DFT results

DFT (PBEsol) predicts that ZrCaC₄ in P-1, #2 (+3.6% (001) biaxial strain) has a Fermi-level density of states of 0.269 states/eV per atom, a ΔE vs. the undeformed cell of 12.96 meV/atom and a mean biaxial stress (tension positive) of 4.634 GPa.
HSE06@PBE predicts that Cs3LuI3Br3 in R3m (at 1 GPa) has a calculated electronic band gap of 4.77 eV.